Computed values

Crystal	Symmetry	Case	Theory	Remark	Result
Ge-substituted GaP (F-43m, 1.56% Ge occupancy on the P site, 3.9×10²⁰ cm⁻³)	-	host at its undoped r2SCAN lattice constants, with an ordered array of neutral impurities	r²SCAN	not checked against measurements	Δ(E_VBM − EF) on switching on spin-orbit coupling for the pristine host in the rigid-band approximation (RBA) at the same p-type carrier density 0.026 eV
Mo3Al	#223	germanium diffusing by the vacancy mechanism, from substitutional Ge on the Mo sublattice plus an Mo vacancy, the most stable pair having Ge on an Al site	optB86b-vdW on r2SCAN geometries	the same calculation in r2SCAN missed its lab check; an upper bound	Q at fixed vacancy concentration 1.64 eV